crystal, space group, case, method, computed band gap E_g [eV]
Ba₃GeO₅, P4/ncc, start: r²SCAN, GW (G₀W₀@r²SCAN), 5.32
defect chalcopyrite Al₂HgSe₄, -, -, HSE06+D3, 2.56
CrB-type AlHf, -, -, r2SCAN, 0.00
Bi₂In₂Sr, P6₃/mmc, -, HSE06, 0.00
TaRhBa₂O₆, P4/mmm, -, HSE06, 0.86
InAlSiSe4, I222, -, HSE06, 2.99
Os₂W, C2/m, -, r2SCAN, 0.00
Al₂YGdO₆, Pmn2₁, -, r2SCAN, 4.97
BaLuInO4, Pnma, -, HSE06, 4.46
CrHg₂O₅, C2/m, -, r2SCAN, 1.60
ZnGa2Br4, Fddd, -, HSE06, 3.57
ULi₄O₅, I4/m, -, HSE06, 4.03